- a-HfO<sub>2</sub> with a surface OH coverage of 6.7 per nm², HfCl4 adsorbed on a full inhibitor layer of butanoic acid (bound by nPrCOOH + OH* → C4H7O2* + H2O; 5.0 per nm²), 1.19 nm² surface unit cell, gas-phase pressure of 10 Pa: transition-state theory on HSE06-D3(BJ)//r²SCAN+rVV10 (remark: not checked against measurements; one patch of a glass that a learned potential made; with estimated vibrations) log10(equilibrium coverage) of the molecularly adsorbed species at 250 °C, as a fraction of sites and with reactions neglected -8.1